Calculated properties

[B2GP-PLYP-D3(BJ)//ωB97X-D3(BJ)] gas-phase dissociative electron attachment e⁻ + Hf(NH2)3(NMe2) → Hf(NH2)2(NMe2) + NH2⁻ (remark: not checked against measurements): thermodynamic threshold energy at 0 K = 3.93 eV
[r²SCAN+rVV10] otherwise clean GaAs(111)A-2×2, reaction C2H5* → H* + C2H4(g) (β-hydride elimination; the group's β H atom goes to a surface Ga atom that is two bonds from its site) at two bonded surface atoms (Ga-C2H5 and bare As), 1.66 nm² cell: ZPE correction to E_a = -0.17 eV, ZPE(separated products) − ZPE(initial state) = -0.19 eV
[optB88-vdW//rev-vdW-DF2] atomic I adsorbed on Si-terminated CoSi2(111) precovered with 6.3 I per nm², 1.12 nm² cell (remark: the same calculation in rev-vdW-DF2 missed its lab check on clean surfaces): E_ad (negative = bound) = -1.77 eV, ΔΔE_ads vs. clean surface (positive = weaker binding) = 0.69 eV
[r2SCAN meta-GGA] Mo-doped SnO₂ (P42/mnm, 6.25% of Sn sites substituted, 1.7×10²¹ cm⁻³), periodically repeated neutral dopants, lattice constants fixed at the undoped r2SCAN values, no SOC (remark: not checked against measurements; dopant states pin the Fermi level, so the carrier count is an estimate): VBM shift upon doping, with host-core alignment = -0.003 eV, unfolded spectral weight of the valence band maximum = 100 %, projection of the VBM state onto Mo = 0.0 %, valence band edge spin splitting (minority minus majority) = 0.009 eV, E_C(doped) − E_C(undoped) with the host cores aligned = 0.223 eV, Bloch character retained by the conduction band edge = 93 %
[DFT (PBEsol)] antipolar orthorhombic Pbca HfO₂, -3% biaxial strain relative to the polar phase's (101) plane, lowest-energy orientation for this phase (remark: not checked against measurements): energy difference from the polar Pca2_1 film, E − E_film(Pca2_1) = -30.9 meV per formula unit
[r2SCAN meta-GGA] a-In–Ga–Zn–O with cation ratio In:Ga:Zn = 2:1:3, Zn atom (bonded to 4 O; 3.85 Å from the defect) at an O vacancy (charge +2; the missing O was bonded to 2 In, 1 Ga and 1 Zn; nearest metals In at 2.4 Å, In at 2.5 Å, Zn at 2.6 Å, Ga at 2.8 Å and Zn at 2.9 Å) (remark: not checked against measurements; a learned potential made the glass; without the cell's charged background, about 0.2 eV higher per unit of positive charge; with the core hole its sign may differ): initial-state ΔBE(Zn 1s) vs. the Zn mean in the defect-free film = -0.15 eV, initial-state Zn 1s core-level binding energy shift relative to the same atom in the defect-free structure = -0.03 eV
[ωB97M-V//r²SCAN+rVV10] otherwise H-saturated Si(001)(2×1), reaction Ge2H5* → GeH* + GeH4(g) (elimination from an adsorbed fragment; the group's GeH3 leaves with one of its own H atoms) at the two atoms of one dimer (Ge-Ge2H5 and Ge-H), 2.36 nm² simulation cell (remark: not checked against measurements; the saddle covers only part of the step): reaction barrier referenced to the starting point of the path = 1.61 eV, activation energy of the reverse reaction starting from an intermediate = 0.26 eV, effective energy barrier including the desorption step (largest climb from any state to any later state) = 1.71 eV
[DFT (PBEsol)] monoclinic (P21/c) ZrO2 with Sc on 6.25% of the cation sites and Ta on 6.25% of the cation sites, stress-free, one quasi-random Zr28Sc2Ta2O64 cell: mean strain-clamped static permittivity, electronic plus ionic = 20.9, smallest eigenvalue of the static ε_r tensor at zero strain change = 17.0, ε_2^S (static, ε_1^S ≤ ε_2^S ≤ ε_3^S, principal values) = 21.9, maximum principal value of the clamped static dielectric tensor (constant strain) = 23.9
[r²SCAN+rVV10] partially F-substituted Si(111):H (one H per top Si atom, 7.8 H nm⁻² exchanged for F), in-plane supercell area: 1.15 nm2 (remark: this method missed its lab check on level shifts): HOMO level of the slab's upper half relative to vacuum = -6.68 eV, E_LUMO − E_vac for the upper half of the slab = -5.52 eV
[transition-state theory on r²SCAN+rVV10] clean Mo(110) surface, bis(ethylcyclopentadienyl)ruthenium adsorbed on a full inhibitor layer of trimethoxy(propyl)silane (bound by Si(nPr)(OMe)3 → SiC5H13O2* + CH2O* + ½ H2; 2.0 per nm²), 1.54 nm² periodic slab model (remark: not checked against measurements; with estimated vibrations): molecular desorption activation energy from the local Arrhenius slope at 250 °C = 0.67 eV, log10 of the attempt frequency for molecular desorption in s⁻¹ at 250 °C = 18.2, log10[k_des,mol (s⁻¹)] at 150 °C = 10.2, log10[k_des,mol (s⁻¹)] at 250 °C = 11.8, log10[k_des,mol (s⁻¹)] at 350 °C = 12.8
[PBEsol on r²SCAN+rVV10 geometries] Zr-doped rutile TiO₂ (6 Zr replacing Ti in 8 formula units), single SQS, zero stress, space group Cm, ideal rutile axes with a ≤ b (remark: not checked against measurements): average Born effective charge of O along the a axis = -2.80 e, mean O BEC along b = -2.80 e, mean Born effective charge Z*_cc of O = -3.33 e
[r²SCAN-D4//ωB97X-D3(BJ)] the gas-phase dissociative ionization e⁻ + AlCl2(OSiMe3) → AlCl2⁺ + OSiMe3 + 2 e⁻ (remark: not checked against measurements): thermodynamic threshold energy at 0 K = 13.39 eV